Computed values

| compound | space group | functional | DOS mass of electrons mde from G0W0 quasiparticle bands [m₀] |
|---|---|---|---|
| lead metatantalate (PbTa2O6) | P4/mmm | G0W0@r²SCAN, with spin-orbit coupling where it matters, at 300 K | 0.92 |